Calculated properties

## Mo(110) + 0.5 ML O (3-fold hollow, 2×1), one impact of a neutral 25 eV Ar atom, incident along the normal, aimed at a point 0.1 Å from the highest atom, which is O, on a line that passes 0.10 Å from O 1.1 Å above the top and 1.65 Å from Mo at the top, slab at 0 K, depths below the host's highest atom, negative above it
r2SCAN molecular dynamics results
remark: one trajectory, not a mean
kinetic energy of the projectile at t = 74.2 fs: 1.29 eV
kinetic energy of the projectile at t = 97.6 fs: 1.55 eV
kinetic energy of the projectile at t = 121.4 fs: 1.58 eV
kinetic energy of the projectile at t = 145 fs: 1.55 eV
kinetic energy of the projectile at t = 169.2 fs: 1.54 eV

## CH3-passivated Si(111) surface with every top Si atom bonded to one CH3, one impact of a neutral 50 eV Ar atom, incident along the normal, on a line that passes 1.03 Å from H 2.3 Å above the top and 1.30 Å from H 2.3 Å above the top, slab at 0 K, depths below the host's highest atom, negative above it
r2SCAN molecular dynamics results
remark: one trajectory, not a mean
kinetic energy of the projectile at t = 0.8 fs: 50.02 eV
kinetic energy of the projectile at t = 5 fs: 49.81 eV
kinetic energy of the projectile at t = 9.2 fs: 48.42 eV
kinetic energy of the projectile at t = 13.5 fs: 44.08 eV
kinetic energy of the projectile at t = 18 fs: 38.89 eV
kinetic energy of the projectile at t = 22.7 fs: 36.81 eV

## Si3N4(0001) (β phase, OH coverage: 6.0 nm⁻², NH coverage: 6.0 nm⁻²), one impact of a neutral 25 eV Ar atom, incident along the normal, aimed at a point 0.1 Å from the highest Si atom, on a line that passes 0.96 Å from O 1.2 Å above the top and 1.84 Å from H 1.1 Å above the top, slab at 0 K, depths below the host's highest atom, negative above it
r2SCAN molecular dynamics results
remark: the total energy wasn't well conserved; one trajectory, not a mean
kinetic energy of the projectile at t = 1.2 fs: 25.01 eV
kinetic energy of the projectile at t = 7.1 fs: 24.85 eV
kinetic energy of the projectile at t = 13 fs: 23.48 eV
kinetic energy of the projectile at t = 19.1 fs: 17.82 eV
kinetic energy of the projectile at t = 20.3 fs: 16.28 eV
kinetic energy of the projectile at t = 27.1 fs: 10.77 eV